Computed values

1. PdSe$_{2}$ (space group Cmce): HSE calculated E$_{gap}$ 0.00 eV [observed: PdSe2 (orthorhombic, Pbca): band gap 0.4 eV (polycrystal, thermal gap, p-type)]
2. C$_{14}$H$_{30}$N$_{2}$O$_{14}$ (space group P-1): r2SCAN+rVV10 elastic constant C$_{11}$ 73.9 GPa, elastic constant C$_{12}$ 12.2 GPa, elastic constant C$_{13}$ 18.1 GPa, elastic constant C$_{22}$ 20.6 GPa, elastic constant C$_{23}$ 13.4 GPa, elastic constant C$_{33}$ 36.6 GPa
3. ZrHSeBr (space group R3m): r2SCAN+rVV10 H quadrupolar coupling magnitude 0.043 MHz, highest NQR transition frequency for H 0.033 MHz, Se-site V$_{zz}$ -2.26 ×10²¹ V/m², η$_{Q}$(Se) 0.00, Br-site V$_{zz}$ 6.85 ×10²¹ V/m², η$_{Q}$(Br) 0.00
4. ordered Mg$_{1.5}$Zn$_{3.5}$Al (space group R-3m): r²SCAN unscreened Drude plasma energy 6.02 eV, lowest unscreened intraband plasma energy over electric-field directions 5.75 eV, lowest volume plasmon energy E$_{p}$ 12.78 eV, Q$_{LSP}$ (−ε′/ε″) at 633 nm 0.93, percentage of solar radiation absorbed by an opaque slab 20 %, visible transmittance T$_{vis}$ at a film thickness of 10 nm 11 %